1. BaMnV2O8 in P-3: r2SCAN+U hole effective mass in the ab plane 7.1 m_e, c-axis hole mass mh,c 3.3 m_e
2. Al5Y9S21 in R3, no. 146: r2SCAN meta-GGA hole effective mass in the ab plane 1.1 m_e, c-axis hole mass mh,c 2.1 m_e
3. Ag2CaBaP2 in P-3m1, no. 164: r2SCAN meta-GGA hole effective mass in the ab plane 0.14 m_e, c-axis hole mass mh,c 0.85 m_e
4. RbNiC2N2Cl in I4/mmm, no. 139: r2SCAN meta-GGA hole effective mass in the ab plane 11 m_e, c-axis hole mass mh,c 0.73 m_e